Calculated properties

YAl2Si2 [P-3m1], at 8 GPa / DFT-r2SCAN / total density of states (TDOS) at EF 0.280 states/eV per atom
BiVO4 [P-4m2], at 5 GPa / DFT-r2SCAN / total density of states (TDOS) at EF 0.203 states/eV per atom
MgCuSe2 [P3m1] / DFT-PBE / total density of states (TDOS) at EF 0.598 states/eV per atom / average Fermi velocity 3.242 10⁵ m/s
anti-NiAs-type NbN, started as NiAs type / AM05 / total density of states (TDOS) at EF 0.287 states/eV per atom / average Fermi velocity 4.530 10⁵ m/s / energy relative to the P63/mmc phase 122.3 meV per atom
TaNbGe2Si2 [Cm] / WC / total density of states (TDOS) at EF 0.286 states/eV per atom
MnCo2Ni3 [C2/m] / DFT-PBEsol / total density of states (TDOS) at EF 1.036 states/eV per atom / degree of spin polarisation around EF -48.11 % / largest local magnetic moment (spin contribution) 2.932 Bohr magnetons
MgCuO2 [R-3m] / DFT-PBE / total density of states (TDOS) at EF 0.907 states/eV per atom / average Fermi velocity 1.316 10⁵ m/s / degree of spin polarisation around EF -100 % / largest local magnetic moment (spin contribution) 0.585 Bohr magnetons
HfN [P63/mmc] / DFT-r2SCAN / total density of states (TDOS) at EF 0.264 states/eV per atom